Calculated properties

Within SevenNet-l3i5+D3(BJ) (machine-learned potential), In2Ga2Se3Te (R3m) is found to have a second-order elastic constant C44 of 6.88 GPa and a VRH Poisson's ratio of 0.315.